DFT results

compound, space group, case, method, remark, result
C3 Ge2 Nb2 Ta2, "P-3m1, No. 164", -, r2SCAN meta-GGA, -, shear modulus 132 GPa; Young's modulus 329 GPa
Ac1 As1 O1 Rh1, "P4/nmm, No. 129", -, r2SCAN meta-GGA, -, shear modulus 45 GPa; Young's modulus 116 GPa
Ca1 Mg1 S2, "R-3m, No. 166", -, r²SCAN+rVV10, -, density 2.67 g/cm³; energy above competing phases 28 meV/atom; cohesive energy 4.61 eV/atom
Co3 Ga1 Y2, "R-3m, No. 166", -, r2SCAN meta-GGA, -, density 7.05 g/cm³; energy above competing phases 90 meV/atom; cohesive energy 4.46 eV/atom; states at Fermi level 0.63 per eV per atom
Ag4 At1 Cd7 Cu1 In4 Se15, "P1, No. 1", (100) surface, r2SCAN meta-GGA, -, surface energy 0.4 J/m2
ruthenium monoboride, "I41md, No. 109", -, r2SCAN meta-GGA, -, density 9.18 g/cm³; energy above competing phases 80 meV/atom; cohesive energy 6.52 eV/atom; states at Fermi level 0.61 per eV per atom
B1 Ni1 Pr1, "P4/nmm, No. 129", -, r2SCAN meta-GGA, 4f moments left out, magnetic moment 0.0 μB/atom
K1 P2 Ru2, "I4/mmm, No. 139", -, r2SCAN meta-GGA, -, bulk modulus 55 GPa
Be1 Si1 Zr1, "P63/mmc, No. 194", -, r2SCAN meta-GGA, -, shear modulus 123 GPa; Young's modulus 288 GPa
Lu2Bi2Hf3O12, P-1, -, HSE06 with spin-orbit coupling, -, calculated band gap 3.7 eV
Ca2 O7 Ru2, "Fd-3m, No. 227", (110) surface, r2SCAN meta-GGA, -, ionization potential 5.1 eV
Ca2 Pt9 Sc8, "P4/mmm, No. 123", -, r2SCAN meta-GGA, -, formation energy -1.2 eV/atom
Ba6AgS5, C2/m, -, r²SCAN+rVV10, -, volume 33 Å³/atom
Ba3Pt7Ag8, P-62m, "neutral Pt vacancy, Pt-rich", r2SCAN meta-GGA, -, formation energy 0.8 eV
Ag2 Sb1 Tb5, "I4/mcm, No. 140", -, r²SCAN+rVV10, -, volume 26 Å³/atom
Br5 In1 Sn1 Sr1, "P21/c, No. 14", -, r²SCAN+rVV10, -, magnetic moment 0.0 μB/atom